According to ωB97M-V/C-PCM//B3LYP-D4, the aqueous cleavage of the Si-O bond of Si(OSi(OH)3)2(OH)-OSi(OH)3 (a cluster model of SiO2) by acid hydrolysis with H3O⁺ (3 further explicit waters, etchant at 1 mol/L, an alternative to the lowest path found, direct path with no adduct) (remark: this method missed its lab check; probably too high, as the hydronium must stay beside the bond) has a Gibbs free energy barrier at 25 °C (largest rise from the reactants or any preceding minimum) of 100.2 kJ/mol.
At the r2SCAN-D4//ωB97X-D3(BJ) level, the gas-phase dissociative ionization e⁻ + InMe3(thf) → InMe2(thf) + CH3⁺ + 2 e⁻ (thf: tetrahydrofuran) (remark: not checked against measurements) shows a thermochemical threshold at 0 K of 12.69 eV.
At the DFT (r2SCAN) level, substitutional Cr on the Sc sublattice at an anti-phase boundary on (111) in scandium trialuminide (Pm-3m, no. 221) (displacement vector 1/2[1-10]) shows a chromium Bader net charge at the nearest site to the fault plane of 0.04 e, a shortest interatomic distance from Cr at the site adjacent to the fault plane (closest site) of 2.702 Å, a net atomic charge of Cr from Bader analysis, far from the fault of 0.21 e, a distance between Cr and its closest neighboring atom, far from the fault of 2.835 Å and a defect relaxation volume away from the fault, in the bulk-like region of -6.5 Å3.
At the r2SCAN + Boltzmann transport with a constant mean free path level, Nb2CAs MAX phase (structure optimized with r2SCAN) (remark: not checked against measurements) shows a three-axis average of the transverse orbital MR at a field-mean free path product of 100 T nm of 0.76 %, a three-axis average of the transverse orbital MR at a field-mean free path product of 1000 T nm of 27 %, an orbital LMR at B × MFP = 100 T nm (mean of three axes) of 0.48 % and an orbital LMR at B × MFP = 1000 T nm (mean of three axes) of 14 %.